Simulation summary

Calculations on Rb4K2OTe2 in I4/mmm with r2SCAN meta-GGA yield a conduction-band effective mass of 0.32 m_e.